formula	system	theory	remark	electric quadrupole coupling constant C_Q of the O-17 nucleus [MHz]
amorphous InGaZnO4 (cooled at 270 K/ps)	O atom (bonded to 2 In and 1 Ga at 1.97 to 2.16 Å), defect-free, quenched sample 5	HSE06 on r²SCAN geometries	such values missed their lab check; a learned potential made the glass	3.46